Task: estimate the SCAN result for a neutral Al-on-Sb antisite (next to 4 Ga) in Ga4AlSb5 [I-4] (30-atom cell).
Answer: calculated widest gap near the Fermi level 0.377 eV and calculated gap between filled and empty levels 0.000 eV
As measured, Al0.2Ga0.8Sb (alloy, F-43m) has a band gap of 0.94 eV (300 K, cast ingot, p-type 8.6e17 to 2.8e18 cm-3, optical).

Task: estimate the DFT-LDA result for a substitutional Bi impurity at the P site in 3C-GaP (3.7% Bi substitution).
Answer: calculated widest gap near the Fermi level 1.252 eV and calculated gap between filled and empty levels 1.252 eV
When undoped GaP (F-43m) is measured, the band gap is 2.26 eV (approximate).